- Cu2 Ge1 S2 Te1 (space group Imm2, no. 44): DFT-HSE06 ΔEf -0.35 eV per atom
- zircon-type ScVO₄: DFT-r2SCAN electronic contribution to the dielectric constant from r2SCAN 4.66
- N3 Zr4 (space group C2/m, no. 12), Li at an interstitial site (Liᵢ): DFT-r2SCAN Eb of one added Li atom -3.34 eV, single-Li insertion potential -3.34 V, relaxation volume of one Li interstitial 9.5 Å³, change in total cell magnetisation on addition of one lithium atom 0.00 μB
- Cu2 Ho2 Zn1 (space group P4/mbm, no. 127): DFT-r2SCAN bulk modulus 79 GPa
- (130) Ge2 Se1 Te2 surface (space group Cmc2₁, no. 36): r2SCAN+rVV10 (remark: perhaps lowered by a distortion) surface formation energy 0.33 J/m2
- Sc4 Sn1 Te4 (space group C2/m, no. 12): r2SCAN+rVV10 volume per atom 27.8 Å^3/atom
- In1 Nb1 Rh2 (space group Fm3̄m, no. 225): r2SCAN+rVV10 calculated band-gap energy 0.00 eV
- Y2PtGa3 (space group Cm): DFT-r2SCAN D_calc 8.12 g/cm³, signed distance to the hull of all other phases (positive above) 26 meV per atom, cohesive energy Ec 4.70 eV per atom, total DOS at the Fermi energy 0.39 per eV per atom
- CaTa4O11 (space group P6322): DD-r2SCANH with spin-orbit coupling Eg^dir − Eg (DD-r2SCANH) 0.16 eV
- P1 Zn1 (space group Pbca, no. 61): r2SCAN+rVV10 crystal elongation from the Wulff construction 1.068, equilibrium morphology flatness 1.09, Wulff area ratio A_{hkl}/A_total for the dominant form 63 %, weighted surface energy of the Wulff shape 0.87 J/m2, nanoparticle formation energy (size 5 nm) -0.130 eV per atom, particle sphericity from the Wulff construction 0.93
- Mg2BN2Br (space group C2/c): DFT-HSE06 calculated direct band gap 5.10 eV, D_calc 3.00 g/cm³, signed distance to the hull of all other phases (positive above) 31 meV per atom [experimental value: Mg2BN2Br (monoclinic): density 3.004 g/cm³ (powder, X-ray density)]
- (331) Cu2 Zn1 Zr1 surface (space group Fm3̄m, no. 225): DFT-r2SCAN E_vac − EF 4.31 eV